Compound & Case & Theory & Remark & log10(r$_{net}$ / s⁻¹) per site at 150 °C, competing reactions neglected & log10(r$_{net}$ / s⁻¹) per site at 250 °C, competing reactions neglected & log10(r$_{net}$ / s⁻¹) per site at 350 °C, competing reactions neglected & log10(r$_{net}$ / s⁻¹) per site at 450 °C, competing reactions neglected \\
\hline
OH-terminated monoclinic HfO$_2$($\bar{1}$11) (2.3 terminal and 2.3 bridging OH nm⁻²) & reaction Mo(CO)6 → Mo(CO)5* + CO, 1.31 nm² supercell, gas pressure 10 Pa & transition-state theory on HSE06-D3(BJ)//r2SCAN+rVV10 & r2SCAN+rVV10 missed its lab check on sticking probabilities; with estimated vibrations & -5.1 & -4.2 & -3.6 & -3.1 \\